Calculations on Fe_Pt (next to 3 S, 1 Se and 2 Te) in Pt3TeS3Se2 [Cm] (1 of 9 replaced) with GGA-PBE yield an average DOS within approximately ±0.4 eV of the Fermi level of 0.325 states/eV per atom, a total magnetic moment per cell of 0.000 μB and a maximum atom-resolved spin moment of 0.000 μB.
With GGA-PBEsol, we obtain for V_Al⁰ (next to 8 Al, 2 Nb and 2 W) in NbWAl6 [P4/mmm] (32 atoms per supercell) an average DOS within approximately ±0.4 eV of the Fermi level of 0.280 states/eV per atom.
Calculations on Mg6AlSn [P-6m2] with DFT-LDA yield an average DOS within approximately ±0.4 eV of the Fermi level of 0.437 states/eV per atom.
With optB88-vdW, we obtain for P_C in HfZr3CN3 [P3m1] (1 of 4 replaced) an average DOS within approximately ±0.4 eV of the Fermi level of 0.274 states/eV per atom.
With r²SCAN+SOC, we obtain for Zr substituting for Ta in TiTaNb2N4 [P3m1] (1 in 4) an average DOS within approximately ±0.4 eV of the Fermi level of 0.306 states/eV per atom.
With r²SCAN, we obtain for La2Pd4As3P [Amm2] an average DOS within approximately ±0.4 eV of the Fermi level of 0.306 states/eV per atom and an enthalpy of mixing ΔH_mix from the I4/mmm end members LaPd2As2 and LaPd2P2 of -0.710 meV atom⁻¹.
Calculations on BaCaNb2O6 [P4/mmm] with GGA-PBEsol yield an average DOS within approximately ±0.4 eV of the Fermi level of 0.244 states/eV per atom.
With GGA-PBEsol, we obtain for Fe_Cu in NbCu2 [Fd-3m] (1 of 16 replaced) an average DOS within approximately ±0.4 eV of the Fermi level of 1.189 states/eV per atom, a DOS spin polarization near E_F of -1.46 %, a total magnetic moment per cell of 3.321 μB and a maximum atom-resolved spin moment of 1.008 μB.
Calculations on a neutral Si vacancy (3-fold site) in Si2CGe [P63mc] (32-atom cell) with GGA-PBEsol (remark: doubtful) yield an average DOS within approximately ±0.4 eV of the Fermi level of 0.195 states/eV per atom.
Calculations on Ru9Rh [P-6m2] with PBEsol+SOC yield an average DOS within approximately ±0.4 eV of the Fermi level of 0.873 states/eV per atom.
With GGA-PBE, we obtain for Bi_Si in YCo4Si [P-6m2] (16.7% Bi-doped) an average DOS within approximately ±0.4 eV of the Fermi level of 1.188 states/eV per atom, a DOS spin polarization near E_F of -53.72 %, a total magnetic moment per cell of 22.98 μB and a maximum atom-resolved spin moment of 1.454 μB.
Calculations on Nb_Ta⁰ (next to 4 Nb and 4 Ta) in ordered Ta0.75Nb0.25 [Fm-3m] (32 atoms per supercell) with GGA-PBEsol yield an average DOS within approximately ±0.4 eV of the Fermi level of 1.288 states/eV per atom.